compound, symmetry, method, remark, arithmetic mean of the Voigt and Reuss shear moduli [GPa], Young's modulus (Voigt–Reuss–Hill average) [GPa], elastic modulus C11 [GPa], elastic modulus C12 [GPa], elastic modulus C44 [GPa], Poisson's ratio (Hill)
Ca3CTe, Pm-3m, PBEsol, doubtful, 36.42, 87.42, 96.72, 24.50, 36.63, 0.200